{"compound": "monoclinic Fe6H", "space_group": "No. 12", "method": "r²SCAN", "maximum local magnetic moment [μB]": 2.82, "volume magnetization μ_0M [T]": 2.53, "Fermi-level spin polarization magnitude [%]": 58, "energy of the lowest non-ferromagnetic order relative to the ferromagnetic state [meV per magnetic atom]": 20}
{"compound": "hexagonal Nb2NiN3", "space_group": "No. 189", "method": "r²SCAN", "remark": "the magnetic order is undecided", "maximum local magnetic moment [μB]": 0.62, "volume magnetization μ_0M [T]": 0.12, "Fermi-level spin polarization magnitude [%]": 16, "energy of the lowest non-ferromagnetic order relative to the ferromagnetic state [meV per magnetic atom]": 3.3}
{"compound": "tetragonal NiNa2O2", "space_group": "No. 139", "method": "r2SCAN+U", "maximum local magnetic moment [μB]": 1.40, "volume magnetization μ_0M [T]": 0.00, "energy of the lowest non-ferromagnetic order relative to the ferromagnetic state [meV per magnetic atom]": -19}
{"compound": "triclinic Mn2As2Se5", "space_group": "No. 2", "method": "r2SCAN+rVV10", "maximum local magnetic moment [μB]": 4.30, "volume magnetization μ_0M [T]": 0.00, "energy of the lowest non-ferromagnetic order relative to the ferromagnetic state [meV per magnetic atom]": -42.6}
{"compound": "rhombohedral GaMn4Ge3", "space_group": "No. 146", "method": "r²SCAN", "maximum local magnetic moment [μB]": 3.31, "volume magnetization μ_0M [T]": 0.00, "Fermi-level spin polarization magnitude [%]": 0.00, "energy of the lowest non-ferromagnetic order relative to the ferromagnetic state [meV per magnetic atom]": -14.1}
{"compound": "monoclinic CdCo2NbP3", "space_group": "No. 6", "method": "r2SCAN+rVV10", "remark": "the magnetic order is undecided", "maximum local magnetic moment [μB]": 0.33, "volume magnetization μ_0M [T]": 0.04, "Fermi-level spin polarization magnitude [%]": 19, "energy of the lowest non-ferromagnetic order relative to the ferromagnetic state [meV per magnetic atom]": 0.0}
{"compound": "monoclinic AgCoAs", "space_group": "No. 14", "method": "r2SCAN+rVV10", "maximum local magnetic moment [μB]": 0.36, "volume magnetization μ_0M [T]": 0.05, "Fermi-level spin polarization magnitude [%]": 30}
{"compound": "orthorhombic Ga2Co3Mn", "space_group": "No. 65", "method": "r²SCAN", "maximum local magnetic moment [μB]": 3.36, "volume magnetization μ_0M [T]": 0.00, "Fermi-level spin polarization magnitude [%]": 0.00, "energy of the lowest non-ferromagnetic order relative to the ferromagnetic state [meV per magnetic atom]": -28}
{"compound": "CoSnF7", "space_group": "R-3", "method": "r2SCAN+U+rVV10", "maximum local magnetic moment [μB]": 2.97, "volume magnetization μ_0M [T]": 0.00, "energy of the lowest non-ferromagnetic order relative to the ferromagnetic state [meV per magnetic atom]": -2}
{"compound": "orthorhombic MnTeCl6", "space_group": "No. 34", "method": "r2SCAN+rVV10", "maximum local magnetic moment [μB]": 4.38, "volume magnetization μ_0M [T]": 0.00, "energy of the lowest non-ferromagnetic order relative to the ferromagnetic state [meV per magnetic atom]": -7}
{"compound": "tetragonal CoYC", "space_group": "No. 131", "method": "r²SCAN", "maximum local magnetic moment [μB]": 1.38, "volume magnetization μ_0M [T]": 0.00, "Fermi-level spin polarization magnitude [%]": 0.00, "energy of the lowest non-ferromagnetic order relative to the ferromagnetic state [meV per magnetic atom]": -66.8}
{"compound": "triclinic TcMoBr7", "space_group": "No. 2", "method": "r2SCAN+rVV10", "maximum local magnetic moment [μB]": 1.71, "volume magnetization μ_0M [T]": 0.00}